Calculations on YV2CoH6 (Amm2) with DFT (LDA) yield a N(E) within ~0.2 eV of EF of 0.500 states/eV per atom, a near-EF spin polarization of -6.46 % and a largest local magnetic moment (spin contribution) of 0.365 Bohr magnetons.